Computed values

crystal  symmetry  system  method  result  expt.
Ti4GaS8 (titanium gallium sulfide)  #216  (001) slab, 14.8 Å slab  r2SCAN  WF 4.77 eV  -
SrO2 (strontium oxide)  #71  (001) slab, 9.7 Å slab  HISS  IP 5.05 eV  -
wurtzite BeO  #186  H substitutional on O, 1 out of 36  PBEsol  substitutional energy 8.98 eV  -
Rh3Bi2S2 (rhodium bismuth sulfide)  #199  neutral antisite S on the Rh sublattice, 28-atom cell, chemical potentials of the pure elements  PBEsol  defect formation energy 1.78 eV  -
intermetallic Sc4PtCu2Ga  #166  -  HSE06  D(E) averaged from about 0.2 eV below to about 0.2 eV above EF 0.531 states/eV per atom  -
Mg2SiO4  Fd-3m  Be substituting for Si, 1 in 4  HSE06  theoretical largest gap near EF 5.810 eV; theoretical E_gap (HOMO-LUMO) 0.000 eV; net μ_spin per cell 2 μ_B; maximum site-projected spin moment 0.393 μ_B  undoped Mg2SiO4 (forsterite, Pnma): band gap 7.8 eV
beta-MoSi2  P6222  Hf substituting for Mo, 1 in 9  PBEsol  substitutional energy 0.25 eV  -
B1 Se2 Ta2  #166  -  r²SCAN+D3(BJ)  average volume per atom 17.7 Å3/atom  -